According to DFT (r2SCAN), Cs2La2Ti3O10 in #42 has a r2SCAN band gap without spin-orbit coupling of 2.48 eV.